Computed values

We ran HSE06 on a Si–Zn defect pair (Si_Al–Zn_Al) in α-aluminum oxide (charge +1, spin 1/2, about C1 symmetry, nucleus: O with 3 Al at 1.87 to 1.94 Å and 1 Zn at 2.06 Å, 2.56 Å from the atom with the most spin) and found that its ¹⁷O isotropic hyperfine coupling constant is -28.8 MHz, its ¹⁷O anisotropic HFCC A_aniso (A∥ = A_iso + 2A_aniso) is -34.1 MHz, its ¹⁷O nuclear quadrupole coupling e²Qq/h is -3.85 MHz, its EFG asymmetry parameter η is 0.88, its net unpaired spin inside the atomic Voronoi polyhedron is 0.202 electrons and its Ns↑ − Ns↓ in the atom's PAW sphere is 0.005 electrons. When an O atom (bonded to 1 In and 2 Ga; 1.97 Å from the defect) at interstitial H (charge -1; as a hydroxyl; nearest metals Ga at 2.6 Å, Ga at 2.6 Å, In at 2.6 Å, Ga at 2.6 Å and In at 2.7 Å) in amorphous In-Ga-Zn-O (In:Ga:Zn = 3:2:1) is calculated with r2SCAN (remark: not checked against measurements; a learned potential made the glass; it may ionize in a larger cell; metals trap two of the electrons, and in HSE06 such forms are almost never as stable as charge +1; without the cell's charged background, about 0.2 eV higher per unit of positive charge; with the core hole its sign may differ), the initial-state ΔBE(O 1s) vs. the O mean in the defect-free film is -0.16 eV and the initial-state chemical shift of the O 1s XPS binding energy from the same atom's defect-free value is -0.03 eV. We ran r2SCAN on a Zn atom (bonded to 4 O; 2.59 Å from the defect) at interstitial H (charge -1; as a hydroxyl; nearest metals Ga at 2.5 Å, Ga at 2.6 Å, Zn at 2.6 Å, Zn at 2.9 Å and Zn at 3.4 Å) in amorphous Ga-Zn oxide (Ga:Zn = 1:1) (remark: such values missed their lab check; a learned potential made the glass; metals trap two of the electrons; includes a lasting rearrangement of the glass; the sign means little, as η is near 1) and found that its C_Q (e²qQ/h) of ⁶⁷Zn is -25.7 MHz and its EFG asymmetry parameter η is 0.91. When Zr-doped 2H-MoS2 (P63/mmc, 12.5% of Mo sites substituted, 2.3×10²¹ cm⁻³) (periodically doped bulk layered solid, neutral dopants, cell held at the pristine r2SCAN+rVV10 size and shape, no spin-orbit interaction) is calculated with TASK on r²SCAN+rVV10 geometries (remark: not checked against measurements), the energy of the lowest split conduction-band-edge level in the doped crystal relative to the undoped edge is 0.062 eV, the spectral weight of the lowest level of the split conduction band edge is 42 %, the doping-induced shift of the second-lowest level of the split conduction band edge is 0.102 eV, the spectral weight of the first excited sublevel of the split conduction band minimum (CBM) is 23 %, the change in energy on doping of the third-lowest component of the split conduction band edge is 0.174 eV and the spectral weight of the third-lowest CBM-derived level is 18 %. We ran ωB97M-V//ωB97X-D3(BJ) on the homogeneous gas-phase step Ir(Me-amd)(CO)2 + O ⟶ Ir(CH3NC(CH3)NCH2)(CO)2 + OH, with Me-amd = N,N'-dimethylacetamidinate (Me-amd: N,N'-dimethylacetamidinate) and found that its Eckart tunneling correction factor for the highest transition state at 100 °C is 1, its Eckart tunneling correction factor for the highest transition state at 200 °C is 1, its Eckart tunneling correction factor for the highest transition state at 300 °C is 1 and its Eckart tunneling correction factor for the highest transition state at 400 °C is 1. We ran transition-state theory with Eckart tunneling on CCSD(T)//ωB97X-D3(BJ) on the gas-phase protolysis SiCl(CH3)3 + PH3 → CH3Si(CH3)2PH2 + HCl (remark: the same calculation in ωB97M-V missed its lab check on rates) and found that its log10 of the high-pressure-limit rate constant (cm³ molecule⁻¹ s⁻¹) at 100 °C is -36.1, its log10 of the high-pressure-limit rate constant (cm³ molecule⁻¹ s⁻¹) at 200 °C is -31.2, its log10 of the high-pressure-limit rate constant (cm³ molecule⁻¹ s⁻¹) at 300 °C is -28.0 and its log10 of the high-pressure-limit rate constant (cm³ molecule⁻¹ s⁻¹) at 400 °C is -25.7. When an In atom (bonded to 5 O; 3.06 Å from the defect) at interstitial H (charge -1; as a hydroxyl; nearest metals Ga at 2.4 Å, In at 2.7 Å, In at 2.7 Å, In at 2.9 Å and In at 3.1 Å) in amorphous In-Ga-Zn oxide (In:Ga:Zn = 4:1:1) is calculated with r2SCAN (remark: not checked against measurements; a learned potential made the glass; metals trap two of the electrons, and in HSE06 such forms are almost never as stable as charge +1; includes a lasting rearrangement of the glass; without the cell's charged background, about 0.2 eV higher per unit of positive charge; with the core hole its sign may differ), the initial-state ΔBE(In 1s) vs. the In mean in the defect-free film is 0.48 eV and the initial-state chemical shift of the In 1s XPS binding energy from the same atom's defect-free value is 0.23 eV. We ran rev-vdW-DF2 with HSE06 band edges on an interstitial W atom (W_i) in rhombohedral bismuth(III) telluride (R-3m) (chemical potentials referenced to the elemental phases) (remark: a lower state may be missing; not checked against measurements) and found that its midgap formation energy is 2.96 eV and its preferred defect charge q with the electron chemical potential at mid-gap is 3 e. When an ordered monolayer of the carboxylic acid C13H26O2 (R-COOH → RCOO* + ½ H2, R = dodecyl) on bare Ti(0001) substrate (5.39 molecules/nm², 2 per cell) is calculated with optB88-vdW on rev-vdW-DF2 geometries (remark: this kind of calculation missed its lab check; r2SCAN+rVV10's magnetism here may be an artefact; such changes were mostly too negative; noisy by about 0.05 eV; a carboxylate has bent over, and binds through its carbon too; without spin, though the layer may be magnetic), the WF shift vs. uncoated substrate is -1.35 eV. When gaseous GaCl2(StBu) (name: (tert-butanethiolato)dichlorogallium) is calculated with binary-encounter-Bethe (BEB) theory on G0W0 levels//ωB97X-D3(BJ) (remark: not checked against measurements), the energy of the electron-impact ionisation cross-section maximum is 70 eV. We ran HSE06 + transition-state theory with a kT/h prefactor on the dangling orbital on arsenic coordinated by two Ga and one Al in the vicinity of the interface that Al2O3 forms with the As-terminated (001) surface of GaAs (1.0 Å into the GaAs from interface 2, the lower As-terminated (001) face of GaAs against Al2O3, total charge 0, reaction: As-H + H′2 → As-H′ + HH′) (remark: one path at one site in one model; more than one step, with one saddle converged; not checked against measurements) and found that its log10(kf/s⁻¹) with zero-point energy correction at 125 °C is -5.7, its log10(kf/s⁻¹) with zero-point energy correction at 400 °C is 2.2, its log10 kr (s⁻¹, ZPE-corrected, T = 125 °C) is -7.9 and its log10 kr (s⁻¹, ZPE-corrected, T = 400 °C) is 0.8. We ran PBEsol on HSE06 geometries on a N–N defect pair (N_O–N_O) in hexagonal lanthana (charge -1, spin 1/2, on the O site with 6 La at a mean 2.73 Å and the O site with 4 La at a mean 2.39 Å, about Cs symmetry, nucleus: La with 6 O at 2.37 to 2.80 Å and 1 N at 2.74 Å, 2.74 Å from the atom with the most spin) (remark: this charge is never the stable one) and found that its net unpaired spin inside the atomic Voronoi polyhedron is -0.005 electrons. When a Zn atom (bonded to 3 O and 1 H; to 4 O without the defect; 1.74 Å from the defect) at an O vacancy holding one H (charge +1; as H on metal; the missing O was bonded to 1 In and 2 Zn; nearest metals Zn at 1.9 Å, Zn at 2.0 Å, In at 2.3 Å, Zn at 2.8 Å and Zn at 3.1 Å) in amorphous In-Ga-Zn-O (In:Ga:Zn = 5:1:6) is calculated with r2SCAN (remark: not checked against measurements; a learned potential made the glass; includes a lasting rearrangement of the glass; without the cell's charged background, about 0.2 eV higher per unit of positive charge; with the core hole its sign may differ), the initial-state ΔBE(Zn 1s) vs. the Zn mean in the defect-free film is 0.76 eV and the initial-state chemical shift of the Zn 1s XPS binding energy from the same atom's defect-free value is 0.67 eV. When gaseous Ru(OAc)2 (name: bis(acetato)ruthenium) is calculated with G0W0@ωB97X-D3(BJ)//ωB97X-D3(BJ) (remark: not checked against measurements), the vertical ionization energy from occupied level 7 (counted from the HOMO, degenerate levels as one) is 11.3 eV, the vertical ionization energy from occupied level 8 (counted from the HOMO, degenerate levels as one) is 11.5 eV, the vertical ionization energy from occupied level 9 (counted from the HOMO, degenerate levels as one) is 12.1 eV, the vertical ionization energy from occupied level 10 (counted from the HOMO, degenerate levels as one) is 12.5 eV, the vertical ionization energy from occupied level 11 (counted from the HOMO, degenerate levels as one) is 12.8 eV and the vertical ionization energy from occupied level 12 (counted from the HOMO, degenerate levels as one) is 14.2 eV. When one Ar atom in amorphous MgSiO3 is calculated with transition-state theory on r²SCAN+rVV10 (remark: not checked against measurements; a learned potential made the glass; uncertain by an order of magnitude or more; a real film may be far more permeable; in some cells a lower path may be missing, or one of the path's saddles is unconfirmed, so the barrier may be too low), the lg P at 25 °C (permeability P in mol/(m·s·Pa), dilute permeant, median over 5 cells) is -72.2, the lg P at 200 °C (permeability P in mol/(m·s·Pa), dilute permeant, median over 5 cells) is -50.8, the lg P at 400 °C (permeability P in mol/(m·s·Pa), dilute permeant, median over 5 cells) is -39.9 and the lg P at 900 °C (permeability P in mol/(m·s·Pa), dilute permeant, median over 5 cells) is -29.0. We ran PBEsol ΔSCF on r²SCAN+rVV10 geometries on a surface Hf atom (bonded to 5 O and N, and to O of the adsorbate; 1.2 Å below the adsorbate-free surface's top heavy atom) beside reacted CoCp(CO)2 (turned into C7H7CoNO2 (with NH2 from the slab, on Hf)) on aminated m-HfO2(001) with 3.8 bridging NH2/nm² and 3.8 bridging OH/nm² (coverage 0.95 × 10¹⁴ cm⁻²) (remark: its lab check passed, but had no case like this; the surface is metastable, as it has a lower form; other products may be lower; less sure, as electrons probably drifted into a level that the hole pulls down; less sure for a transition metal in a compound) and found that its Hf 4f7/2 core-level shift with respect to the substrate line is -0.11 eV.